Simulation summary

[RPBE on r2SCAN geometries] excess Ge atom in non-crystalline Ta₄N₅, largest interstitial voids as initial sites, relaxed, arithmetic mean over sites (remark: the same calculation in r2SCAN missed its lab check; a learned potential made the glass; other atoms move most in some hops; an estimate, as the glass settled further at some sites; some hops end in hardly any well; single hops understate the barrier to diffusion): solution energy at the saddle point of the lowest-barrier hop, relative to bulk Ge = 3.29 eV
[PBEsol on r2SCAN geometries] an extra Ga atom in amorphous TiN, relaxed from the largest voids, mean over sites (remark: the same calculation in r2SCAN missed its lab check; a learned potential made the glass; a lower path may be missing; other atoms move most in some hops; an estimate, as the glass settled further at some sites; the glass settled further at some sites; single hops understate the barrier to diffusion): solution energy at the saddle point of the lowest-barrier hop, relative to bulk Ga = 2.83 eV
[r²SCAN] excess Ga atom in non-crystalline TiB₂, largest interstitial voids as initial sites, relaxed, arithmetic mean over sites (remark: this method missed its lab check; a learned potential made the glass; other atoms move most in some hops; the glass settled further at some sites; an estimate, as the glass settled further at some sites; single hops understate the barrier to diffusion): solution energy at the saddle point of the lowest-barrier hop, relative to bulk Ga = 2.23 eV
[PBEsol on r2SCAN geometries] an extra Bi atom in amorphous TaN, relaxed from the largest voids, mean over sites (remark: the same calculation in r2SCAN missed its lab check; a learned potential made the glass; other atoms move most in some hops; an estimate, as the glass settled further at some sites; single hops understate the barrier to diffusion): solution energy at the saddle point of the lowest-barrier hop, relative to bulk Bi = 5.12 eV
[r²SCAN] excess Sn atom in non-crystalline W₃₆Si₁₄N₅₀, largest interstitial voids as initial sites, relaxed, arithmetic mean over sites (remark: this method missed its lab check; a learned potential made the glass; an estimate, as the glass settled further at some sites; other atoms move most in some hops; some hops don't start from their lowest state; single hops understate the barrier to diffusion): solution energy at the saddle point of the lowest-barrier hop, relative to bulk Sn = 3.39 eV
[PBEsol on r2SCAN geometries] excess Nb atom in non-crystalline Cu₅₀Zr₅₀, largest interstitial voids as initial sites, relaxed, arithmetic mean over sites (remark: not checked against measurements; a learned potential made the glass; other atoms move most in some hops): solution energy at the saddle point of the lowest-barrier hop, relative to bulk Nb = 1.76 eV
[r²SCAN] an extra Zn atom in amorphous Ir45Ta55, relaxed from the largest voids, mean over sites (remark: not checked against measurements; a learned potential made the glass; other atoms move most in some hops): solution energy at the saddle point of the lowest-barrier hop, relative to bulk Zn = 1.58 eV
[RPBE on r2SCAN geometries] excess Sn atom in non-crystalline TiN, largest interstitial voids as initial sites, relaxed, arithmetic mean over sites (remark: the same calculation in r2SCAN missed its lab check; a learned potential made the glass; the glass settled further at some sites; an estimate, as the glass settled further at some sites; single hops understate the barrier to diffusion): solution energy at the saddle point of the lowest-barrier hop, relative to bulk Sn = 4.43 eV
[PBEsol on r2SCAN geometries] excess Ga atom in non-crystalline Ru₇₀Ta₃₀, largest interstitial voids as initial sites, relaxed, arithmetic mean over sites (remark: not checked against measurements; a learned potential made the glass; other atoms move most in some hops): solution energy at the saddle point of the lowest-barrier hop, relative to bulk Ga = 1.01 eV
[PBEsol on r2SCAN geometries] an extra La atom in amorphous Ni60Nb40, relaxed from the largest voids, mean over sites (remark: not checked against measurements; a learned potential made the glass; other atoms move most in some hops): solution energy at the saddle point of the lowest-barrier hop, relative to bulk La = 3.61 eV
[r²SCAN] excess Nb atom in non-crystalline Ni₅₀Ta₅₀, largest interstitial voids as initial sites, relaxed, arithmetic mean over sites (remark: not checked against measurements; a learned potential made the glass; other atoms move most in some hops): solution energy at the saddle point of the lowest-barrier hop, relative to bulk Nb = 2.46 eV